Q: What does r2SCAN+rVV10 give for H2 adsorbed on β-Si3N4(0001) with 6.0 OH and 6.0 NH per nm², carrying the product of O-H* + Ru(tmm)(CO)3 → O-Ru(CO)3(tmm·H)* (supercell area of 1.50 nm²) (remark: the slab has a lower form)?
A: The change in the cell's dipole moment on adsorption (positive if its positive end points outward) is 0.00 e Å, the zero-point correction to the adsorption energy is 0.06 eV and the harmonic entropy of adsorption (250 °C, 1 bar) is -71 J/(mol K).

Task: estimate the r2SCAN+rVV10 result for benzenethiol adsorbed on clean molybdenum (110) surface (supercell area of 1.12 nm²).
Answer: change in the cell's dipole moment on adsorption (positive if its positive end points outward) 0.54 e Å, change in work function on adsorption -0.92 eV, zero-point correction to the adsorption energy -0.10 eV and harmonic entropy of adsorption (250 °C, 1 bar) -224 J/(mol K)